HSE03 gives CuFeSeTe (space group Pmm2, No. 25) a largest local magnetic moment (spin contribution) of 3.500 μ_B.

DFT (PBE) predicts that Na<sub>4</sub>PNF<sub>2</sub> (space group P3m1, No. 156) (P = 9 GPa) has a dilatation ΔV/V of -19.08 %.

r2SCAN meta-GGA predicts that CaCdPb (space group P-62m, No. 189) (remark: doubtful: it includes the strain energy of another functional's geometry) has a heat of formation of -0.46 eV atom⁻¹.

DFT (PBE) predicts that ZrMo<sub>3</sub>Si<sub>2</sub>Ge<sub>2</sub> (space group Pmm2, No. 25) (P = 12 GPa) has a density of electronic states g(E) within roughly 0.2 eV on either side of the Fermi level of 0.488 states/eV per atom.

HSE06@PBE predicts that ordered Cd<sub>0.75</sub>Zn<sub>0.25</sub>S (space group P-43m, No. 215) has a calculated VBM–CBM gap of 2.28 eV.

PBE+D3(BJ) gives TaSnS<sub>3</sub>Se (space group P3m1, No. 156) a heat of formation of -0.73 eV atom⁻¹.

rigid-ion Morse (force field) predicts that gadolinium scandate (space group Pnma, No. 62) (+3% axial strain in the [100] direction) has an energy difference ΔE with respect to the unstrained lattice of 8.298 meV/atom and a uniaxial stress (tension positive) of 6.948 GPa.

PET-OMat-S (machine-learned potential) predicts that WCrO<sub>6</sub> (space group P4/mmm, No. 123) (remark: without LO-TO splitting) has a highest phonon wavenumber at q = 0 (without LO–TO splitting) of 692 cm⁻¹.

PBE+D3 gives Rb4Si2GeCS2 (space group Cm) (+2.4% uniaxial strain along [100], other dimensions held) a CBM effective mass of 0.26 m₀.

WC predicts that VRuSi (space group F-43m) has a density of electronic states g(E) within roughly 0.2 eV on either side of the Fermi level of 1.576 states/eV per atom and an average Fermi velocity of 2.286 10⁵ m/s.

DFT (PBE) gives ordered CdSnAs<sub>0.5</sub>P<sub>1.5</sub> (space group Cm, No. 8) a volume per atom of 27.1 Å^3/atom.

DFT (PBE) gives indium niobate (space group Cmmm, No. 65) a heat of formation of -2.27 eV atom⁻¹.

rev-vdW-DF2 predicts that PbSn<sub>5</sub>O<sub>6</sub> (space group P4mm, No. 99) has a heat of formation of -1.41 eV atom⁻¹.

DFT (PBEsol) gives SnGe (space group P3m1) (-1.2% biaxial strain in the (0001) plane) a density of electronic states g(E) within roughly 0.2 eV on either side of the Fermi level of 0.133 states/eV per atom, an energy difference ΔE with respect to the unstrained lattice of 3.102 meV/atom and an average in-plane stress (tensile positive) of -1.247 GPa.

DFT (PBEsol) gives Mn2OS (space group R-3m) (spins ferromagnetic) a density of electronic states g(E) within roughly 0.4 eV on either side of the Fermi level of 0.566 states/eV per atom, a spin polarisation near the Fermi level of -3.67 % and a largest local magnetic moment (spin contribution) of 3.775 μ_B.

r2SCAN meta-GGA gives a two-dimensional (2D) nanosheet of nickel(II) chloride (biaxial in-plane strain ε = -1.2%) a net magnetization of 0.67 μ_B/atom.

GW (G₀W₀@PBEsol) predicts that HfSiC<sub>2</sub> (space group P6<sub>3</sub>mc, No. 186) ((0001) biaxial strain, ε = +1.5%) has a calculated VBM–CBM gap of 1.55 eV.

DFT (PBE) predicts that a two-dimensional (2D) nanosheet of carbon (biaxial in-plane strain ε = +2.4%) has an energy difference ΔE with respect to the unstrained lattice of 36.94 meV/atom and a mean in-plane stress (σ<sub>xx</sub> + σ<sub>yy</sub>)/2 (negative in compression) of 8.861 N/m.

PBE+D3(BJ) predicts that CaZrO<sub>2</sub>I<sub>2</sub> (space group P4mm, No. 99) (P = 1 GPa) has a dilatation ΔV/V of -2.777 %.

DFT-LDA gives Ni<sub>6</sub>As<sub>2</sub>P (space group P-6, No. 174) ((0001) biaxial strain, ε = +2.25%) (remark: doubtful: the k-mesh, or the interpolation on it, may be too coarse) a density of electronic states g(E) within roughly 0.2 eV on either side of the Fermi level of 0.665 states/eV per atom.

DFT-LDA predicts that CdPbSe<sub>2</sub> (space group P-6m2, No. 187) has a density of electronic states g(E) within roughly 0.2 eV on either side of the Fermi level of 0.274 states/eV per atom.

MACE-MPA-0 (machine-learned potential) gives ordered Si<sub>0.5</sub>Ge<sub>0.5</sub> (space group P-6m2, No. 187) ((10-10) biaxial strain, ε = -1%) a lowest ω<sub>opt</sub>(Γ) (< 0 if imaginary) of 92.03 cm⁻¹.

DFT (PBEsol) gives CsRbNiF6 (space group F-43m) (remark: without LO-TO splitting) a highest phonon wavenumber at q = 0 (without LO–TO splitting) of 630 cm⁻¹.

PET-OMAD-S (machine-learned potential) gives CaLaCu4Ge4 (space group C2/m) a heat of formation of -0.50 eV atom⁻¹.

DFT-LDA predicts that PbSnSSe (space group Amm2, No. 38) has a m<sub>h</sub>* (harmonic average over directions) of 0.130 m₀.

RPBE gives a two-dimensional (2D) nanosheet of GeSb<sub>2</sub>S<sub>4</sub> (biaxial in-plane strain ε = -1%) a calculated smallest direct gap of 0.471 eV.

r²SCAN+rVV10 predicts that Ge3Zr2TiO9 (space group Amm2) has a m<sub>h</sub>* (harmonic average over directions) of 0.761 m₀.

DFT (PBE) predicts that ordered Cd<sub>0.25</sub>Hg<sub>0.75</sub>S<sub>0.25</sub>Te<sub>0.75</sub> (space group Pmm2, No. 25) (+0.75% axial strain in the [100] direction) has a volume per atom of 34.2 Å^3/atom.

DFT (PBE) gives a two-dimensional (2D) nanosheet of ScGe<sub>2</sub>SbS<sub>5</sub> a calculated VBM–CBM gap of 0.90 eV.

DFT (PBEsol) gives YTaAg<sub>3</sub>Ga<sub>3</sub> (space group P-4m2, No. 115) ((110) biaxial strain, ε = +1%) an energy difference ΔE with respect to the unstrained lattice of 1.819 meV/atom and an average in-plane stress (tensile positive) of 1.625 GPa.

PET-OMat-S (machine-learned potential) predicts that MnFe<sub>2</sub>Al (space group I4/mmm, No. 139) has a bulk modulus B of 228 GPa.

DFT (PBEsol) gives ordered Hf<sub>0.25</sub>Ti<sub>0.75</sub>Si<sub>0.5</sub>Ge<sub>0.5</sub> (space group Pm, No. 6) (P = 3 GPa) an a of 5.070 Å, a unit-cell edge length b of 3.683 Å, a lattice constant c of 6.595 Å, a density of 7.059 g/cc and a mean nearest-neighbor separation of 2.523 Å.